Within r2SCAN+rVV10 on rescaled r2SCAN geometries, B bound to the Mo vacancy in molybdenum disilicide (I4/mmm, no. 139) (4 Si and 3 Mo around the boron atom) (remark: not checked against measurements) is found to have a binding energy E_b between the vacancy and the B interstitial (zero-point vibrations omitted, positive if binding is favourable) of 0.65 eV and a trapping energy of interstitial boron at the vacancy (positive if trapping is favourable, including r2SCAN zero-point energy) of 0.65 eV. Within RPBE on rescaled r2SCAN geometries, B bound to the Ti vacancy in pentatitanium trisilicide (P6_3/mcm, no. 193) (the lowest of the inequivalent Ti sites, B coordinated by 1 Si and 8 Ti, one Si relaxed from its own site onto an Ti site) (remark: not checked against measurements; a site further from the vacancy may bind it more) is found to have a binding energy E_b between the vacancy and the B interstitial (zero-point vibrations omitted, positive if binding is favourable) of -0.98 eV and a trapping energy of interstitial boron at the vacancy (positive if trapping is favourable, including r2SCAN zero-point energy) of -0.95 eV.